Simulation summary

Q: What does LAK on r²SCAN geometries give for Si₃Ge in the P-4m2 structure with 3.12% substitution of Ge by As (3.8×10²⁰ cm⁻³) (ordered alloy, periodic array of neutral dopants, at the undoped r2SCAN lattice, no spin-orbit coupling) (remark: not checked against measurements)?
A: The band velocity relative to the undoped band's (corrected for the array's band folding, at the Fermi surface) is 1, the spectral weight kept by the unfolded band (at the Fermi surface) is 87 %, the share of the band on As (at the Fermi surface) is 5.9 % and the share of the band on the replaced atom before doping (at the Fermi surface) is 1.3 %.

Q: What does r²SCAN+rVV10 give for calcium- and silicon-codoped wurtzite AlN, with 8.33% and 8.33% of cation sites occupied, respectively ((0001) film at +3% biaxial strain, one quasi-random Al40Ca4Si4N48 cell)?
A: The density is 3.137 g/cm³, the effective polar phonon frequency (perpendicular to c) is 582 cm-1 and the effective polar phonon frequency (along c) is 550 cm-1.

Q: What does r²SCAN+rVV10 give for the ligand transfer F* + BCl3 → Cl* + BFCl2, which hands Cl to a top Sc atom (originally bonded to 5 F) on ScF₃(100) surface at its five-coordinated site (1.62 nm² cell)?
A: The Cl-Sc distance at the transition state (a bond that the reaction forms) is 2.81 Å, the B-F distance at the transition state (a bond that the reaction forms) is 1.36 Å, the B-Cl distance at the transition state (a bond that the reaction breaks) is 2.33 Å and the lower bound on the transition state's imaginary frequency is 137 cm-1.

Task: estimate the r²SCAN+rVV10 result for trichloro(cyclopentadienyl)hafnium adsorbed on Ru(0001) (clean surface) (1.01 nm² cell) (remark: the adsorbed molecule has a nearly broken bond).
Answer: change in the cell's dipole moment on adsorption (positive if its positive end points outward) 0.26 e Å, change in work function on adsorption -0.52 eV, zero-point correction to the adsorption energy -0.08 eV and harmonic entropy of adsorption (250 °C, 1 bar) -209 J/(mol K)

Q: What does r²SCAN+rVV10//rev-vdW-DF2 give for the reaction cyclo[C(CH3)(SiCl)CHCHCHCH]* → (MeCp)* + SiCl* on Si-terminated PtSi(011) (axes b < a < c) (remark: the same calculation in rev-vdW-DF2 missed its lab check; the surface itself rearranges; no saddle, as the path falls straight to the products)?
A: The energy of the proposed path's top above the adsorbed reactant is 0.88 eV.

Q: What does LAK on r²SCAN geometries give for a Zn atom (neighbours O at 1.90, 1.91 and 1.95 Å; H at 1.69 Å; nearest metal Zn at 2.96 Å; 1.69 Å from the defect) at an O vacancy holding one H (charge +1; as H on metal; the missing O was bonded to 2 In and 2 Zn; nearest metals Zn at 1.9 Å, In at 2.0 Å, In at 2.2 Å, Zn at 2.4 Å and Zn at 3.0 Å) in amorphous In-Ga-Zn oxide (In:Ga:Zn = 5:1:6) (remark: such values missed their lab check; a learned potential made the glass)?
A: The quadrupole coupling C_Q of ⁶⁷Zn is 17.2 MHz and the field-gradient asymmetry η is 0.63.

Q: What does scalar-relativistic r²SCAN give for an isolated pair of neutral He and Lu atoms (lowest electronic state found, classical scattering by the repulsive part of the potential, Lu striking He at rest, by laboratory energy) (remark: not checked against measurements)?
A: The nuclear stopping cross section (at 4471 eV) is 336 eV Å², the nuclear stopping cross section (at 13414 eV) is 516 eV Å², the nuclear stopping cross section (at 44713 eV) is 738 eV Å² and the nuclear stopping cross section (at 134140 eV) is 897 eV Å².

Task: estimate the PBEsol result for zinc- and germanium-codoped wurtzite GaN, with 8.33% and 8.33% of cation sites occupied, respectively (stress-free, one quasi-random Ga40Zn4Ge4N48 cell) (remark: not checked against measurements).
Answer: longitudinal sound speed along c at open circuit 7.81 km/s

Task: estimate the r²SCAN+rVV10//rev-vdW-DF2 result for CN adsorbed on Co(0001) (0.85 nm² cell) (remark: not checked against measurements; its magnetic state may differ from rev-vdW-DF2's).
Answer: mean formation energy per adsorbate (3.5 per nm², against CH4(g), NH3(g) and H2(g)) 2.15 eV, mean formation energy per adsorbate (4.7 per nm², against CH4(g), NH3(g) and H2(g)) 2.21 eV, mean formation energy per adsorbate (8.2 per nm², against CH4(g), NH3(g) and H2(g)) 2.61 eV and mean formation energy per adsorbate (9.4 per nm², against CH4(g), NH3(g) and H2(g)) 2.82 eV

Task: estimate the r²SCAN result for the complex formed by a tin substitutional on hafnium and a native oxygen interstitial (Sn_Hf–Oᵢ) in monoclinic hafnium dioxide (charge +1, C1 symmetry, local vibrational mode: the only one, mainly a stretch of O-O) (remark: its lab check passed, but had no case like this).
Answer: harmonic wavenumber 923 cm-1, harmonic wavenumber (¹⁸O in place of ¹⁶O at the defect's O) 901 cm-1 and harmonic wavenumber (¹⁸O in place of ¹⁶O at an O 1.40 Å from the defect's O) 896 cm-1

Task: estimate the rev-vdW-DF2 result for cleavage of iodine from surface-bound SiI₂CH₂CHCH₂, with SiICH₂CHCH₂ and I both staying adsorbed, on NiSi₂(111) terminated by silicon.
Answer: Si-I distance in the transition state (breaking bond) 2.79 Å, magnitude of the transition state's imaginary frequency (rigid slab) 35 cm-1, net Bader charge on the adsorbate in the transition state -1.24 e and zero-point correction to the forward barrier -0.02 eV

Task: estimate the DD-r²SCAN result for the complex formed by a nitrogen substitutional on phosphorus and a hydrogen interstitial defect (N_P–Hᵢ) in zinc-blende gallium(III) phosphide (in its lowest form at each charge) (remark: not checked against measurements).
Answer: transition level above valence band (+1/0) 1.27 eV, pressure coefficient of the transition level's height above the valence band (+1/0) -11 meV/GPa and pressure coefficient of the transition level's depth below the conduction band (+1/0) -7 meV/GPa

Q: What does r²SCAN-D4//ωB97X-D3(BJ) give for the reaction CuBr₂(g) → CuBr(g) + Br(g) (remark: not checked against measurements; the double hybrid and the other functionals disagree)?
A: The bond dissociation energy at 0 K is 2.80 eV.

Q: What does r²SCAN+rVV10 give for a 5-layer stack of WS2 in AbA CaC AcA CaC AcA stacking (sites lettered from the bottom, anions in capitals) (remark: not checked against measurements)?
A: The valence band maximum relative to the vacuum above (at Γ) is -5.328 eV, the share of the valence band maximum on layer 1 from the bottom is 9 %, the share of the valence band maximum on layer 2 from the bottom is 29 %, the share of the valence band maximum on layer 3 from the bottom is 35 %, the share of the valence band maximum on layer 4 from the bottom is 22 % and the share of the valence band maximum on layer 5 from the bottom is 5 %.

Task: estimate the transition-state theory on HSE06-D3(BJ)//r²SCAN+rVV10 result for the reaction [C5H7O2]* + TiCl4 → Cl* + [C5H7O2]TiCl3 at a full inhibitor layer of acetylacetone (enol) (bound by Hacac + NH2* → C5H7O2* + NH3; 3.4 per nm²) on amorphous Si3N4 with 4.3 NH2 and 4.3 NH per nm² (1.16 nm² cell, gas at 10 Pa) (remark: not checked against measurements; a higher saddle may lie on the way; its edge-sharing tetrahedra may be unusually reactive; one patch of a glass that a learned potential made; the slab has a lower form; with estimated vibrations).
Answer: Arrhenius activation energy of the reaction from the adsorbed state (250 °C) 3.51 eV, log10 of the rate constant of the reaction from the adsorbed state in s⁻¹ (250 °C) -20.7, log10 of the reverse rate constant in s⁻¹ (250 °C) -23.2 and log10 of the reaction probability per collision (250 °C) -28.4

Q: What does ωB97M-V/SMD//B3LYP-D4 give for the first transition state in the aqueous cleavage of the Si-O bond of Si(OSiH3)2(NH2)-OSiH3 (a cluster model of silicon oxynitride) by HF2⁻ (3 further explicit waters, etchant at 1 mol/L, associative path; at this point: Si-F forms)?
A: The Si-O Wiberg bond order (bond to the leaving group) is 0.77, the intrinsic atomic orbital charge on the central Si is 1.91 e, the intrinsic atomic orbital charge on the leaving O is -1.00 e and the Si-F Wiberg bond order (forming bond) is 0.15.